We ran LDA (VWN) on Fe3Ni2Au3 in P2/m (remark: doubtful: it includes the strain energy of another functional's geometry) and found that its alloy formation enthalpy from the P2/m parent compounds Fe3Ni5 and Fe3Au5 is 15.32 meV atom⁻¹.